Task: estimate the G0W0@ωB97X-D3(BJ)//ωB97X-D3(BJ) result for gaseous InF3(thf) (name: trifluoro(tetrahydrofuran)indium) (remark: not checked against measurements).
Answer: negative of the energy of occupied level 20 relative to vacuum, counted from the highest, degenerate levels grouped 34.2 eV and negative of the energy of occupied level 21 relative to vacuum, counted from the highest, degenerate levels grouped 34.5 eV

Task: estimate the PBEsol on HSE06 geometries result for a pair made of a substitutional Sc impurity at the Al site and a substitutional O impurity at the N site in AlN (charge 0, spin 1/2, about C1 symmetry, nucleus: N with 4 Al at 1.87 to 1.90 Å, 3.57 Å from the atom with the most spin).
Answer: a_iso(¹⁴N) 35.5 MHz, dipolar hyperfine coupling T of ¹⁴N (A∥ = A_iso + 2T) 1.95 MHz and spin density integrated over the atom's Voronoi cell 0.057 electrons

Task: estimate the RPBE//r²SCAN+rVV10 result for the etch step (*N)SiF3 + HCl(g) → *NH + SiClF3(g) (HCl breaking the last Si-N back bond; once the site has reacted with 2 HF) on (0001) surface of β-Si3N4 terminated by F (6.0 nm⁻²) and NH (6.0 nm⁻²) (1.50 nm² cell) (remark: not checked against measurements).
Answer: adsorption energy of the pre-reaction complex (negative if exothermic) 0.02 eV, reaction energy from separated reactants to separated products -0.87 eV, relative energy of the adsorbed product state (separated reactants = 0) -0.69 eV and E_des of the gaseous product -0.18 eV

Q: What does r²SCAN give for Ta on Ga's site in zinc-blende GaSb (space group F-43m) (neutral, 2 unpaired electrons)?
A: The Ta off-site displacement Δr is 0.00 Å.

Task: estimate the r²SCAN-D4/SMD//B3LYP-D4 result for Zr-O bond breaking by F⁻(aq) in ZrO2 modeled as a Zr(OH)3-OZr(OH)3 cluster (no further explicit waters, etchant at 1 mol/L, an alternative to the lowest path found, a path on which the metal first binds the new group) (remark: this method missed its lab check; the metal has fewer neighbors than in many solids, so may react far more easily than its film; the metal may hold too few waters; with so few waters the barrier may be far off; ωB97M-V's barriers on metals are below measured ones; forms with a further bridge, which can be much lower, were left out).
Answer: activation free energy at 25 °C (largest rise from the reactants or any earlier minimum) 85.4 kJ mol⁻¹

Q: What does rev-vdW-DF2 give for cyclic CH2CH2CH2CHCHCH adsorbed on the Ir(100) surface (remark: this method missed its lab check)?
A: The formation energy relative to CH4(g) and H2(g) is 3.48 eV.

Task: estimate the HSE result for Y- and F-doped o-HfO2 (Pca2₁), Y on 3.12% of cation sites and F on 1.56% of anion sites (stress-free, one quasi-random Hf31YO63F cell) (remark: not checked against measurements).
Answer: computed bandgap (counting any defect levels) 6.11 eV

Q: What does HISS give for a pair made of a H interstitial and a substitutional Sn impurity at the Si site in low quartz (SiO2) (net spin 0 μB at charge +1 and 1 μB at charge 0) (remark: this method missed its lab check)?
A: The (+/0) charge transition level above the VBM is 5.11 eV and the (+/0) charge transition level below the CBM is 3.87 eV.

Q: What does r²SCAN give for Ge diffusing by the vacancy mechanism in hexagonal TiB2 (space group P6/mmm, No. 191) (on Ti's site, paired with a vacancy of Ti, rich limits set by the pure elements or spontaneous vacancies, ignoring other compounds) (remark: this method missed its lab check; may not be converged with the cell's size; diffusion in real samples may be far faster)?
A: The Ti-rich activation energy for diffusion via equilibrium vacancies is 9.18 eV and the B-rich activation energy for diffusion via equilibrium vacancies is 5.82 eV.

Q: What does r²SCAN on r²SCAN+rVV10 geometries give for a surface Mg atom (bonded to 5 O, and to Cl of the adsorbate; 0.1 Å above the adsorbate-free surface's top heavy atom; one of 2 alike) beside the adsorbed product of the step Si2Cl6 → SiCl3* + SiCl3* (SiCl3 = trichlorosilyl) on bare (100) face of MgO (coverage 0.71 per nm²) (remark: the product may have lower forms)?
A: The atoms-in-molecules (AIM) charge on Mg in the ground state is 1.68 e and the final-state Bader charge of Mg, including the core-hole charge is 2.27 e.

Task: estimate the HSE06 on r²SCAN geometries result for a Ga atom (bonded to 4 O; to 5 O without the defect; 3.21 Å from the defect) at interstitial H (charge -1; as H on metal; nearest metals Ga at 1.7 Å, In at 1.9 Å, Ga at 3.1 Å, Ga at 3.2 Å and In at 3.2 Å) in a-InGaO (In:Ga = 1:2) (remark: such values missed their lab check; a learned potential made the glass; usually not the lowest form at this charge; includes a lasting rearrangement of the glass).
Answer: C_Q(⁷¹Ga) -13.6 MHz

Q: What does PBEsol on r²SCAN geometries give for Zn on Mo's site in amorphous Mo2C (mean over sites) (remark: not checked against measurements; a learned potential made the glass; sites were chosen for an easy hop of the host's atom)?
A: The solute–vacancy binding energy for an adjacent Mo vacancy (positive = attraction) is 0.27 eV.